Calculated properties

Formula  Space group  Case  expt.  Theory  Remark  Electron affinity (EA) [eV]
BaHCl  -  (100) film, about 9 Å thick, with Pb for the outermost Ba  -  r2SCAN  -  2.57
AlGa3N6Sc2(10-10) surface  P31m  14.8 Å thick film  -  PBE  -  2.17
MoS3Se3W2  -  atomically thin sheet  -  HSEsol  doubtful  4.10
wurtzite InSb(11-20) surface  -  7.0 Å thick film  InSb (F-43m): electron affinity = 4.59 eV (300 K)  PBE  -  4.15